Calculated properties

When sodium calcium erbium fluoride (NaCaErF₆) [P3, trigonal] (metal: Na) is calculated with r2SCAN, the reduction limit against Na is 0.00 V, the capacity for Na of the first step of reduction is 0 mAh/g, the oxidation limit against Na is 6.25 V and the capacity for Na of the first step of oxidation is 78 mAh/g.

We ran r2SCAN on sodium zinc oxide (Na₂ZnO₂) [Pbcn, orthorhombic] (metal: Na) and found that its reduction limit against Na is 0.43 V, its capacity for Na of the first step of reduction is 47 mAh/g, its oxidation limit against Na is 1.91 V and its capacity for Na of the first step of oxidation is 93 mAh/g.